We ran GGA-PBEsol on CoNiO3 in R-3 and found that its DOS near EF (about ±0.2 eV) is 0.435 states/eV per atom, its spin polarisation in the vicinity of the Fermi level is 79.16 % and its largest local spin magnetic moment μ_spin is 0.754 μB. When Nb2Co3Ag in R-3m (uniaxial strain ∥ [1-100]: -1.5%) is calculated with GGA-PBE, the DOS near EF (about ±0.2 eV) is 1.547 states/eV per atom, the spin polarisation in the vicinity of the Fermi level is -19.05 %, the largest local spin magnetic moment μ_spin is 1.363 μB, the E_strain is 2.071 meV atom⁻¹ and the uniaxial stress (+ tensile, − compressive) is -3.053 GPa. We ran GGA-PBE on MnHgSSe in P3m1 (remark: doubtful) and found that its DOS near EF (about ±0.2 eV) is 0.043 states/eV per atom and its spin polarisation in the vicinity of the Fermi level is 45.38 %. When a 2D slab of VZrTiS6 is calculated with GGA-PBE, the DOS near EF (about ±0.2 eV) is 0.531 states/eV per atom, the spin polarisation in the vicinity of the Fermi level is 94.61 % and the largest local spin magnetic moment μ_spin is 0.967 μB. We ran AM05 on CaCdGe in P-62m (remark: doubtful) and found that its DOS near EF (about ±0.2 eV) is 0.099 states/eV per atom. When BSb in Pm-3m is calculated with GGA-PBE, the DOS near EF (about ±0.2 eV) is 0.485 states/eV per atom and the Fermi velocity averaged over the Fermi surface is 13.56 10⁵ m/s. We ran LDA on ordered Sn0.375Si0.625 in R3m ((0001) biaxial strain, ε = +1%) (remark: doubtful) and found that its DOS near EF (about ±0.2 eV) is 0.027 states/eV per atom. When delta-Sb2Te is calculated with PBE+D3(BJ) (remark: doubtful), the DOS near EF (about ±0.2 eV) is 0.085 states/eV per atom. We ran GGA-PBEsol on PdNi7 in C2/m and found that its DOS near EF (about ±0.2 eV) is 1.613 states/eV per atom, its spin polarisation in the vicinity of the Fermi level is -79.08 % and its largest local spin magnetic moment μ_spin is 0.712 μB. When L21 MnFe2Al is calculated with GGA-PBEsol (remark: not the ground state; doubtful), the DOS near EF (about ±0.2 eV) is 0.444 states/eV per atom and the spin polarisation in the vicinity of the Fermi level is 82.08 %. When W2Mo in P-3m1 ((0001) biaxial strain, ε = +1.5%) is calculated with GGA-PBE, the DOS near EF (about ±0.2 eV) is 0.499 states/eV per atom, the Fermi velocity averaged over the Fermi surface is 7.560 10⁵ m/s, the E_strain is 11.19 meV atom⁻¹ and the avg. in-plane stress (+ = tension) is 7.456 GPa. When Li2Cu in R3m is calculated with rev-vdW-DF2 (remark: doubtful), the DOS near EF (about ±0.2 eV) is 0.365 states/eV per atom. We ran GGA-PBE on ZrTiSi4 in Amm2 and found that its DOS near EF (about ±0.2 eV) is 0.237 states/eV per atom. When ZrTi2Nb2N5 in R3m is calculated with LDA (remark: doubtful), the DOS near EF (about ±0.2 eV) is 0.393 states/eV per atom. We ran PW91 on ordered Hf0.25Zr0.75Si in Pmm2 (in the HfTi3Si4 lattice) and found that its DOS near EF (about ±0.2 eV) is 0.413 states/eV per atom. When ordered VGe0.5Sn0.5 in P3m1 is calculated with revTPSS, the DOS near EF (about ±0.2 eV) is 1.055 states/eV per atom and the Fermi velocity averaged over the Fermi surface is 3.102 10⁵ m/s.